Si(111), with one H on each top Si atom, band of the twist of CH2 bonded to C and N (3 modes per cell) at the reacting site after the step Si-H* + Hf(NEtMe)4 → Si-Hf(NEtMe)3* + HNEtMe, 1.2 nm² cell | r²SCAN+rVV10 (remark: the product may have lower forms) | intensity-weighted harmonic frequency ΣI_iω_i/ΣI_i: 1333 cm^-1
NH2-functionalized (101) face of α-cristobalite SiO2 (4.9 groups/nm²), band of the N-H stretch of NH bonded to Hf and Si (one mode per cell) at the reacting site after the step N-H* + Hf(NEtMe)4 → N-Hf(NEtMe)3* + HNEtMe, slab model with a cell area of 1.6 nm² | DFT-PBEsol (remark: such values missed their lab check in r2SCAN+rVV10; one of several forms of this termination; the product may have lower forms) | harmonic frequency: 3385 cm^-1